Calculated properties

HSE06 on r²SCAN geometries run on In2O3 with an amorphous structure, O atom (bonded to 4 In; 3.14 Å from the defect) at an O vacancy holding one H (charge +1; as H on metal; the missing O was bonded to 3 In; nearest metals In at 2.0 Å, In at 2.2 Å, In at 2.5 Å, In at 3.2 Å and In at 3.7 Å) (remark: such values missed their lab check; a learned potential made the glass) finished: ¹⁷O quadrupolar coupling constant C_Q = -2.27 MHz
RPBE//r²SCAN+rVV10 run on AlN(10-10), with one F on each top Al and one H on each top N, after replacing 3.2 N per nm² by 3 F each, reaction N(surface) + 3 HF(g) → 3 F(surface) + NH3(g), 0.93 nm² surface cell (remark: not checked against measurements; a rebuilt layer, which a real surface needn't reach) finished: mean reaction energy between zero coverage and this coverage = -2.11 eV, mean differential reaction energy over the coverage step from 2.2 per nm² to this coverage = -2.93 eV